DFT results

Compound & Space group & Functional & Hill shear modulus [GPa] & VRH Young's modulus [GPa] & Elastic constant C11 [GPa] & Elastic constant C12 [GPa] & Elastic constant C44 [GPa] \\
\hline
zincblende aluminium phosphide & F-43m & TPSS & 48.28 & 122.0 & 129.2 & 64.13 & 62.92 \\